When the neutral niobium vacancy (site 2 of 3) in titanium niobium oxide TiNbO4 (Cm) (36-atom cell, from the pure elements) is calculated with r2SCAN+rVV10 (remark: doubtful: it includes the strain energy of another functional's geometry), the formation energy is 2.49 eV.
We ran hybrid DFT (HSE06) on neutral hydrogen in an interstitial position in intermetallic CaNi4Al8 (C2/m) (26-atom cell, from the pure elements) (remark: doubtful: it includes the strain energy of another functional's geometry) and found that its formation energy is 0.23 eV.
We ran optB88-vdW on a neutral O vacancy (site 5 of 5) in Sr4Ti4O11 (Pmm2) (38-atom cell, from the pure elements) (remark: doubtful: it includes the strain energy of another functional's geometry) and found that its formation energy is 6.37 eV.
When a neutral B interstitial in WMo2Ru5 (Fmm2) (32-atom cell, from the pure elements) is calculated with hybrid DFT (HSE06) (remark: doubtful: it includes the strain energy of another functional's geometry), the formation energy is -0.33 eV.
When neutral interstitial platinum in AlCuPtY3Mg3 (P3) (27-atom cell, from the pure elements) is calculated with DFT-PBEsol, the formation energy is -1.01 eV.
We ran DFT (r2SCAN) on a neutral tantalum-on-selenium antisite defect in a sheet of tantalum selenide TaSe2 (36-atom cell, Se-rich) and found that its formation energy is 6.36 eV.
We ran PET-MAD-S 1.6 (machine-learned potential) on the neutral rhodium vacancy (12-fold site) in zirconium rhodium phosphide ZrRh5P (P4/mmm) (28-atom cell, from the pure elements) and found that its formation energy is 1.51 eV.
When the neutral phosphorus vacancy (site 3 of 4) in ordered In0.125Ga0.875P (Amm2) (32-atom cell, from the pure elements) is calculated with DFT-PBEsol, the formation energy is 3.29 eV.
We ran DFT-PBEsol on the neutral nitrogen vacancy (site 3 of 3) in AlGa5N5As (P3) (36-atom cell, from the pure elements) and found that its formation energy is 2.89 eV.
When a neutral antimony-on-palladium antisite defect (12-fold site) in Pd6Sb2P (P31m) (27-atom cell, from the pure elements) is calculated with PET-MAD-S 1.6 (machine-learned potential), the formation energy is 1.93 eV.
When a neutral Cu interstitial in FeB-type YCu (Pnma) (32-atom cell, Cu-rich) is calculated with PET-OMat-S (machine-learned potential), the formation energy is 0.93 eV.
We ran hybrid DFT (HSE06) on the neutral silver vacancy (next to 6 Ag, 5 Au and 1 Pt) in intermetallic PtAu3Ag4 (P-1) (32-atom cell, from the pure elements) (remark: doubtful: it includes the strain energy of another functional's geometry) and found that its formation energy is 0.69 eV.